[r²SCAN] Li5Cu10Al2Si3 (I4/mmm): enthalpy of formation = -0.21 eV/atom
[HSE] O₆PaSrTa (P6̄c2): calculated minimum direct energy gap = 5.31 eV
[r2SCAN+rVV10] LaPdSb (P6₃/mmc): enthalpy of formation = -1.26 eV/atom
[r2SCAN+U+rVV10] KMnO₂ (C2/m): enthalpy of formation = -1.95 eV/atom
[DD-r2SCANH with spin-orbit coupling] Ba₂H₆Pd (Cmce): calculated energy gap = 2.83 eV
[r2SCAN+rVV10] (As4S4)(NH3)2 (C2): volumetric mass density = 2.66 g/cc, ΔE vs. competing phases = 28 meV atom⁻¹, E_coh per atom = 3.25 eV/atom
[r2SCAN+rVV10] Cs2PbSn (Pmmn): enthalpy of formation = -0.40 eV/atom
[r2SCANh] KNb₂O₆Rb (Pm): average volume per atom = 13.2 A^3/atom